Computed values

PBEsol gives randomly placed interstitial O atoms in Ni2Si (space group Pnma) (6.2 per 100 lattice sites) a typical nearest-neighbor distance d(O–O) of 4.22 Å, a typical distance d(O–Si) to the closest Si atom of 1.76 Å, a typical distance d(O–Ni) to the closest Ni atom of 2.06 Å, a typical nearest-neighbor distance d(Si–Si) of 3.06 Å, a typical distance d(Si–Ni) to the closest Ni atom of 2.26 Å and a typical nearest-neighbor distance d(Ni–Ni) of 2.49 Å.